[r2SCAN+SOC] MgMnB4 (Cmmm, no. 65): orbital moments (spins along c, Mn) = 0.022 μB
[r2SCAN+SOC] MgV2I6 (C2/m, no. 12): orbital moments (spins along [0.09 0 1], V) = 0.017 μB, orbital moments (spins along b, V) = 0.016 μB
[r2SCAN+SOC] Nb2CrMn3 (R-3m, no. 166): orbital moments (spins along c, Nb) = 0.003 μB, orbital moments (spins along c, Mn) = 0.005 μB, orbital moments (spins along a, Nb) = 0.004 μB, orbital moments (spins along a, Cr) = -0.015 μB, orbital moments (spins along a, Mn) = 0.003 μB
[r2SCAN+SOC] MnAl2Te4 (I-4, no. 82): orbital moments (spins along [0.07 0.31 1], Mn) = 0.027 μB, orbital moments (spins along [1 0.91 −0.09], Mn) = 0.023 μB
[r2SCAN+SOC] MnAu3Zn (P2_1/m, no. 11): orbital moments (spins along b, Mn) = -0.008 μB, orbital moments (spins along [1 0 0.26], Mn) = -0.003 μB
[r2SCAN+SOC] V2MnRh3 (Cmmm, no. 65): orbital moments (spins along b, Mn) = 0.017 μB, orbital moments (spins along c, Mn) = 0.016 μB
[r2SCAN+SOC] Ni2RhSn (C2/m, no. 12): orbital moments (spins along [1 0 0.18], Rh) = 0.020 μB, orbital moments (spins along b, Rh) = 0.011 μB
[r2SCAN+SOC] NaGdS2 (R-3m): orbital moments (spins along c, Gd) = 0.018 μB, orbital moments (spins along a, Gd) = 0.017 μB
[r2SCAN+SOC] Ni2PtZn (P4/mmm, no. 123): orbital moments (spins along c, Ni) = 0.040 μB, orbital moments (spins along a, Ni) = 0.025 μB, orbital moments (spins along a, Pt) = 0.053 μB
[r2SCAN+SOC] AgCrZrSe4 (Imma): orbital moments (spins along b, Cr) = 0.002 μB, orbital moments (spins along a, Cr) = 0.001 μB
[r2SCAN+SOC] crednerite CuMnO2: orbital moments (spins along [1 −0.13 0.52], Mn) = -0.018 μB, orbital moments (spins along [−0.27 1 0.86], Mn) = -0.001 μB
[r2SCAN+SOC] HgMnSe2 (R-3m): orbital moments (spins along c, Mn) = 0.030 μB, orbital moments (spins along c, Se) = 0.018 μB, orbital moments (spins along a, Mn) = 0.027 μB, orbital moments (spins along a, Se) = 0.015 μB
[r2SCAN+SOC] MoPt12Al3 (P4/mmm, no. 123): orbital moments (spins along c, Mo) = 0.034 μB, orbital moments (spins along a, Mo) = 0.022 μB
[r2SCAN+SOC] Mn2FeNi (P4mm, no. 99): orbital moments (spins along c, Fe) = 0.046 μB, orbital moments (spins along a, Fe) = 0.048 μB
[r2SCAN+SOC] GaVO3 (Cmcm, no. 63): orbital moments (spins along [0.09 1 0.05], V) = -0.029 μB, orbital moments (spins along [1 0 −0.14], V) = -0.026 μB
[r2SCAN+SOC] CsMnAs (P4/nmm): orbital moments (spins along c, Mn) = 0.017 μB, orbital moments (spins along a, Mn) = 0.011 μB
[r2SCAN+SOC] ZrWO4 (I41/amd): orbital moments (spins along c, W) = -0.220 μB, orbital moments (spins along c, O) = 0.006 μB, orbital moments (spins along a, W) = -0.206 μB, orbital moments (spins along a, O) = 0.006 μB
[r2SCAN+SOC] CaHfNi10 (Pmmm, no. 47): orbital moments (spins along a, Hf) = -0.011 μB, orbital moments (spins along b, Hf) = -0.013 μB
[r2SCAN+SOC] Ta2FeRu5B2 (P4/mbm, no. 127): orbital moments (spins along a, Fe) = 0.058 μB
[r2SCAN+SOC] Fe(SeO3)F (P2_1/c, no. 14): orbital moments (spins along c, Fe) = 0.016 μB, orbital moments (spins along [1 0 0.11], Fe) = 0.016 μB
[r2SCAN+SOC] Zr2CoRu (P4/mmm, no. 123): orbital moments (spins along c, Zr) = -0.010 μB, orbital moments (spins along a, Zr) = -0.008 μB
[r2SCAN+SOC] MnInAlF6 (P312, no. 149): orbital moments (spins along c, Mn) = 0.002 μB, orbital moments (spins along [1 −1 0], Mn) = 0.002 μB
[r2SCAN+SOC] RhPd2Pt9 (P4/mmm, no. 123): orbital moments (spins along c, Rh) = 0.005 μB, orbital moments (spins along c, Pd) = -0.012 μB, orbital moments (spins along a, Rh) = 0.026 μB, orbital moments (spins along a, Pd) = -0.020 μB
[r2SCAN+SOC] Mg2MnVO6 (P1): orbital moments (spins along [−0.65 −0.04 1], Mn) = -0.005 μB, orbital moments (spins along [−0.65 −0.04 1], V) = -0.004 μB